Simulation summary

Q: What does DFT-HSE06 give for Sc3CuGa5 in P-62m?
A: The enthalpy of formation is -0.63 eV atom⁻¹.

Q: What does DFT-PBEsol give for RbKLiTiOF₅ in Imm2, no. 44?
A: The enthalpy of formation is -3.08 eV atom⁻¹.